atomic Cl adsorbed on Ni/Si-terminated NiSi(111) precovered with 1.9 (Cp) per nm², 1.54 nm² cell by RPBE//rev-vdW-DF2 (remark: the same calculation in rev-vdW-DF2 missed its lab check on clean surfaces) → adsorption energy E_ads (negative = bound) -3.54 eV
Cl on O's site in amorphous In-Ga oxide (In:Ga = 2:1) by HISS (remark: a learned potential made the glass; not checked against measurements; only 4 of 8 sites gave a value; the sites that gave a value needn't be typical) → std. dev. of ΔEr among sites (O vacancy filling, reactant ½Cl2, charge state 0 to +1, Fermi level at the CB minimum) 0.66 eV, std. dev. of ΔEr among sites (O vacancy filling, reactant ½Cl2, charge state +2 to +1, Fermi level at the CB minimum) 0.38 eV
bare Ru(0001), reaction HfCp(NMe2)3 → C11H22HfN3* + H* (by C-H scission; HfCp(NMe2)3 = (cyclopentadienyl)tris(dimethylamido)hafnium) at a full inhibitor layer of 2,2,6,6-tetramethyl-3,5-heptanedione (enol) (bound by Hthd → C11H19O2* + ½ H2; 1.9 per nm²), 1.57 nm² cell, gas at 10 Pa by transition-state theory on rev-vdW-DF2//r2SCAN+rVV10 (remark: not checked against measurements; with estimated vibrations) → Arrhenius Ea of the reaction from the adsorbed state at 250 °C 2.08 eV, decadic logarithm of the rate coefficient in s⁻¹ for reaction out of the adsorbed state at 250 °C -11.6, log10 of the reactive sticking probability at 250 °C -26.1
isolated C⁰–Ar⁰ atom pair, lowest electronic state found by scalar-relativistic r2SCAN → splitting between the two lowest-energy electron configurations found (R = 0.1 Å) 0.09 eV, splitting between the two lowest-energy electron configurations found (R = 0.15 Å) 0.63 eV, splitting between the two lowest-energy electron configurations found (R = 0.2 Å) 0.69 eV, splitting between the two lowest-energy electron configurations found (R = 0.6 Å) 0.17 eV, splitting between the two lowest-energy electron configurations found (R = 2.4 Å) 0.70 eV
GaN(0001) surface with 3/4 ML OH and 1/4 ML H2O atop Ga, after substitution of F for 2.9 OH per nm², reaction OH(surface) + 1/2 F2(g) → F(surface) + 1/2 O2(g) + 1/2 H2(g), 1.05 nm² cell by RPBE//r2SCAN+rVV10 (remark: not checked against measurements; the polar slab has an unscreened field; the starting surface has a lower form) → integral reaction energy at this coverage, averaged from zero coverage -0.75 eV
polar orthorhombic (Pca21) Hf0.5Zr0.5O2 with Al on 6.25% of the cation sites and compensating vacancies on 1.56% of the O sites, (001) film at -3% biaxial strain, one quasi-random Hf15Zr15Al2O63 cell, single domain, axis 1 the long one and 3 along the polarization as counted from fluorite by DFT (PBEsol) (remark: not checked against measurements) → elastic stiffness constant C11 428 GPa, elastic stiffness constant C22 399 GPa, elastic stiffness constant C33 430 GPa, elastic stiffness constant C23 162 GPa, elastic stiffness constant C13 135 GPa, elastic stiffness constant C12 207 GPa
the gas-phase dissociative electron attachment e⁻ + BHCl2 → BHCl + Cl⁻ by B2GP-PLYP-D3(BJ)//ωB97X-D3(BJ) (remark: not checked against measurements) → thermochemical threshold at 0 K 1.63 eV
polar orthorhombic (Pca21) HfO2, (001) film at 0% biaxial strain, uniform polarization reversal through the tetragonal structure by RPA@r2SCAN on r2SCAN+rVV10 geometries (remark: not checked against measurements) → transition-state energy for polarization switching, relative to the initial polar state 88.2 meV per formula unit
NbI4* → NbI3* + I* on the Si-terminated NbSi2(10-12) surface by harmonic transition-state theory on RPBE//rev-vdW-DF2 (remark: the surface itself rearranges) → log10 of the forward rate coefficient in s⁻¹ at 200 °C 10.4, log10 of the forward rate coefficient in s⁻¹ at 300 °C 10.8, log10 of the forward rate coefficient in s⁻¹ at 400 °C 11.1, log10 of the backward rate constant in site⁻¹ s⁻¹ at 300 °C and unit coverages 5.1
Si(100)-p(2×2) (clean, buckled dimers), I atom (bonded to Si of the surface) of reacted HI (split into I (on Si) and H (on Si)), coverage 0.85 per nm² by r2SCAN on r2SCAN+rVV10 geometries (remark: other products may be lower) → ground-state q_Bader(I) -0.54 e, Bader charge of I with the core hole (hole charge included) 0.09 e, ΔN_Bader of the adsorbate (core-hole state minus ground state, overestimates charge transfer) 0.38
the reaction CH3O* → CH3* + O* on Si-terminated tetragonal MoSi2(112) by RPBE//rev-vdW-DF2 → forward activation barrier from the adsorbed reactant 2.12 eV
rhombohedral aluminum(III) oxide [R-3c], corundum-type structure, in shear on (11-20) along [1-100], other stresses relaxed by RPBE → shear stress (true) at 15.7% applied shear strain 15.7 GPa
amorphous In-Ga-Zn oxide (In:Ga:Zn = 4:2:3), O atom (bonded to 2 In, 1 Ga and 1 Zn; 2.23 Å from the defect) at an O vacancy holding two H (charge +2; as one H on metal and a hydroxyl; the missing O was bonded to 2 In and 2 Ga; nearest metals Ga at 1.8 Å, Ga at 2.2 Å, In at 2.4 Å, In at 2.5 Å and Zn at 3.5 Å) by LAK on r2SCAN geometries (remark: such values missed their lab check; a learned potential made the glass; the sign means little, as η is near 1) → nuclear quadrupole coupling constant C_Q of ¹⁷O -2.88 MHz
a-InGaZnO4 obtained at a quenching rate of 270 K ps⁻¹, Ga atom (bonded to 4 O; 3.38 Å from the defect) at an O vacancy holding one H (charge +1; as H on metal; the missing O was bonded to 2 In, 1 Ga and 1 Zn; nearest metals In at 2.0 Å, Zn at 2.2 Å, In at 2.8 Å, Ga at 3.3 Å and Ga at 3.5 Å) by HSE06 on r2SCAN geometries (remark: such values missed their lab check; a learned potential made the glass; includes a lasting rearrangement of the glass) → nuclear quadrupole coupling constant C_Q of ⁷¹Ga 27.5 MHz
aluminium nitride, chlorine dopant on a nitrogen site, charge +2, atom: N with 5 Al at 1.93 to 2.28 Å, 4.7 Å from the defect by r2SCAN meta-GGA → N Bader charge q (ground state) -2.43 e, shift in the QTAIM atomic charge of N from its value in the defect-free crystal -0.03 e
NH2 adsorbed on Ni-terminated δ-Ni2Si(100) (axes b < a < c), 1.05 nm² cell by r2SCAN+rVV10//rev-vdW-DF2 (remark: not checked against measurements; the surface itself rearranges; at best metastable in rev-vdW-DF2; a forced packing, past saturation) → adlayer formation energy per adsorbate at 15.3/nm², with gaseous NH3 and H2 as reference states 0.32 eV
bare (100) face of TiN, reaction [C2H3O2]* + MoO2Cl2 → Cl* + [C2H3O2]MoO2Cl* at a full inhibitor layer of acetic acid (bound by AcOH → C2H3O2* + ½ H2; 5.6 per nm²), 1.78 nm² cell, gas at 10 Pa by transition-state theory on rev-vdW-DF2//r2SCAN+rVV10 (remark: not checked against measurements; from a constrained structure, not a true saddle; in the adsorbed product the ligand only bridges to the surface; the adsorbed precursor is ionized, so this holds only at about one per cell; the product can fall back, so it assumes a further step that takes 1 s; with estimated vibrations) → base-10 logarithm of the per-site net rate in s⁻¹ at 250 °C, assuming no competing reactions -17.5, base-10 logarithm of the per-site net rate in s⁻¹ at 400 °C, assuming no competing reactions -17.0, base-10 logarithm of the per-site net rate in s⁻¹ at 550 °C, assuming no competing reactions -16.7
aqueous [Ce(H2PO4)(OH)(H2O)6]²⁺ ion, dodecahedral, singlet, ligand bound by 1 phosphoryl O, protonated at phosphoryl O ×2; ligand, in any protonation state: phosphate by ωB97M-V/SMD//B3LYP-D4 with no outer waters → Ce partial atomic charge (IAO) 1.46 e, IAO fragment charge of the H2PO4 ligand -0.55 e, IAO charge on the hydroxide ligand -0.16 e, ⟨q_IAO⟩ of the H₂O ligands 0.21 e, IAO partial charge of the most positively charged hydrogen atom 0.442 e
Br-doped β-Ga2O3 (C2/m, 5.56% of O sites substituted, 3.2×10²¹ cm⁻³), periodic array of neutral dopants, site beside 3 Ga (1 of them tetrahedral), at the undoped r2SCAN lattice, no spin-orbit coupling by TASK on r2SCAN geometries (remark: not checked against measurements; forms that distort the whole host were lower) → VBM shift upon doping, with host-core alignment 0.285 eV, valence-band-edge spectral weight after doping 62 %, Br share of the VB edge 23 %, ΔEC on doping (host-core aligned) -0.136 eV, band-unfolding weight of the CBM state 90 %, Br contribution to the conduction band minimum 1.7 %
the aqueous equilibrium [Si(C3H2O4)(OH)3]⁻ + H2O ⇌ [Si(C3H2O4)(OH)4]²⁻ + H⁺, ligand, in any protonation state: malonate by DLPNO-CCSD(T)/CBS//B3LYP-D4 plus ωB97M-V/SMD solvation with no outer waters and a literature proton hydration energy (remark: the same calculation in ωB97M-V/SMD missed its lab check; the method's mean absolute error on like measurements is 4.4 log units) → −log₁₀ Ka (T = 25 °C) 10.4
gas-phase dissociative ionization e⁻ + InH(NEt2) → In(NEt2) + H⁺ + 2 e⁻ by B2GP-PLYP-D3(BJ)//ωB97X-D3(BJ) (remark: not checked against measurements) → thermochemical threshold at 0 K 14.46 eV
polar orthorhombic (Pca21) HfO2 with Ca on 3.12% of the cation sites and compensating vacancies on 1.56% of the O sites, (001) film at +1% biaxial strain, one quasi-random Hf31CaO63 cell, uniform polarization reversal with the polar and spacer layers swapping roles by r2SCAN+rVV10 → volume per cation site (TS) 34.13 Å³, calculated energy band gap (at the transition state) 4.0 eV
B/P co-doped amorphous silica (3 B and 2 P per 14 Si, Si28B6P4O75 supercell), reaction B-O + HF → B-F + H-O of one molecule with one B-O bond, at one 1.36 Å bond picked for a low transition state, with the attacked B bonded to 3 O, and the leaving O to 1 B and 1 Si at an angle of 139° to the bond, before the molecule comes by r2SCAN+rVV10 (remark: the glass is a bond-switching model) → attacked-B Bader charge 2.43 e, net Bader charge on the departing O -1.63 e
F atom elimination upon electron attachment to isolated GeF4(PH3) yielding GeF3(PH3)⁻ as fragments held weakly together by B2GP-PLYP-D3(BJ)//ωB97X-D3(BJ) (remark: not checked against measurements) → thermochemical threshold at 0 K 1.44 eV
ZrSiO4 [I41/amd], vacancy of O, charge -1, spin 1/2, about Cs symmetry, nucleus: Si with 3 O at 1.68 to 1.69 Å, 3.25 Å from the atom with the most spin by PBEsol on HSE06 geometries (remark: the isotropic part lacks core polarization) → ²⁹Si isotropic hyperfine coupling constant 39.8 MHz, anisotropic ²⁹Si hyperfine constant b (A∥ = a + 2b) -3.71 MHz
Si2N2O [Cmc21], Cu on Si's site, charge -1, spin 1, about C1 symmetry, nucleus: Cu with 1 O at 1.82 Å and 3 N at 1.87 to 1.91 Å, part of the defect and with the most spin by HSE06 hybrid DFT (remark: transition-metal guests' couplings missed their lab check; much of the isotropic part may be the PAW potential's error; the orbital term is left out, and may be large) → copper-63 hyperfine interaction along the principal axis of weakest coupling -149 MHz, principal value of A(⁶³Cu) with the second-largest magnitude -199 MHz, ⁶³Cu hyperfine A-tensor eigenvalue with the largest absolute value -286 MHz, core-electron part A1c of the ⁶³Cu contact hyperfine coupling -141 MHz
monoclinic gallium sesquioxide, arsenic dopant on an oxygen site, charge 0, spin 1/2, on the O site with 3 Ga at a mean 1.91 Å, about Cs symmetry, nucleus: Ga with 6 O at 1.94 to 2.09 Å, 4.46 Å from the atom with the most spin, mean of 2 alike by PBEsol on HSE06 geometries (remark: this charge is never the stable one; the isotropic part lacks core polarization) → isotropic hf interaction constant a of ⁶⁹Ga 35.4 MHz, b(⁶⁹Ga) (axial hf term, A∥ = a + 2b) 2.46 MHz
a-InZnO (In:Zn = 1:1), O atom (bonded to 4 In; 3.37 Å from the defect) at interstitial H (charge -1; as H on metal; nearest metals Zn at 1.7 Å, Zn at 1.8 Å, In at 2.2 Å, Zn at 3.3 Å and Zn at 3.3 Å) by LAK on r2SCAN geometries (remark: such values missed their lab check; a learned potential made the glass; usually not the lowest form at this charge; includes a lasting rearrangement of the glass) → nuclear quadrupole coupling constant C_Q of ¹⁷O 1.27 MHz
dissociative attachment process e + HfF4(CO) → F + HfF3(CO)⁻ in the gas phase by B2GP-PLYP-D3(BJ)//ωB97X-D3(BJ) (remark: not checked against measurements) → thermochemical threshold at 0 K 5.16 eV
cubic elemental tantalum [Im-3m], free-standing [110] nanowire (d = 0.63 nm), 8 atoms per repeat by PBEsol on rescaled r2SCAN geometries (remark: functionals differ widely on its moments; its moments gain little, and may vanish with more k-points) → Fermi-level DOS per atom 1.11 states/(eV atom)
non-crystalline SiO2 with free OH at an areal density of 1.4 nm⁻², etch step (*O)2SiF2 + HF(g) + HF(g) → (*O)SiF3 + *OH + HF(g) (HF breaking the Si-O back bond, with a second HF as the proton's relay; once the site has reacted with 1 HF), at the Si that starts bonded to F at 1.58, F at 1.58, O at 1.59 and O at 1.60 Å, whose 1.60 Å bond breaks, 1.45 nm² cell by RPBE//r2SCAN+rVV10 (remark: r2SCAN+rVV10 missed its lab check on barriers; one patch of a glass that a learned potential made; one site of one small amorphous model; the surface is metastable, as it has a lower form) → transition-state energy relative to the separated reactants 0.49 eV, activation energy of the reverse reaction starting from the adsorbed products 0.74 eV
the gas-phase ligand exchange Al(CH3)2Cl + Si2H6 → AlH(CH3)2 + SiH3SiH2Cl by r2SCAN-D4//ωB97X-D3(BJ) (remark: not checked against measurements) → enthalpy of reaction at 298 K 90.6 kJ/mol